formula; space group; system; functional; result; measured
monoclinic Ge2SiN4; Cc; -; HSE; calculated band gap 4.24 eV; -
tetragonal Ga3RhLa; I4mm; -; r²SCAN; density of states within about 0.2 eV of the Fermi level 0.562 states/eV per atom; -
orthorhombic PtPd2Fe; Pmmm; +1.6% uniaxial strain along [010]; GGA-PBE; net moment 0.99 μB per atom; -
orthorhombic vanadium pentasulfide (V2S5); Cmmm; at 0.5 GPa; GGA-PBE; largest spin moment on one atom 0.621 μB; -
trigonal Zn2HgCdSe4; P3m1; +1% biaxial strain in the (11-20) plane; GGA-PBE; "energy relative to the unstrained cell 1.200 meV/atom; mean in-plane stress, positive in tension 0.781 GPa"; -
cubic InMn3N; Pm-3m; -; GGA-PBEsol; energy of formation -0.25 eV per atom; -
wurtzite gallium nitride; -; +1.2% biaxial strain in the (11-20) plane; GGA-PBE; "lowest optical phonon at the zone centre (negative if imaginary) 136.4 cm⁻¹; mean electronic relative permittivity 6.152; long-wavelength refractive index (mean over directions) 2.480"; "unstrained GaN (P63mc): electronic permittivity 5.35; unstrained GaN (wurtzite, P63mc): refractive index 2.5"
tetragonal HZO (HfZrO4); P-4m2; -; HSE06@PBE; calculated smallest direct gap 6.347 eV; -